a mean-field microkinetic model on optB88-vdW//rev-vdW-DF2 (worse than guessing on published processes) predicts that thermal ALD of ZrAl3 on Al-terminated D023-ZrAl3(110) from ZrBr4, then AlH3(N(CH3)3) (doses: 10 Pa for 2 s then 100 Pa for 10 s, with 5 s purges) (remark: this model missed its lab check; some by-products' volatility is assumed; the cycles deposit an excess of the co-reactant's metal, off the film's composition; the amount may depend on the film's assumed reach; the co-reactant alone keeps depositing its own metal) has a net areal density of Al atoms added per cycle at 300 °C of 3e+06 atoms/nm², a net areal density of Zr atoms added per cycle at 300 °C of 5.6 atoms/nm², a net areal density of Al atoms added per cycle at 400 °C of 1.1e+07 atoms/nm² and a net areal density of Zr atoms added per cycle at 400 °C of 6.6 atoms/nm².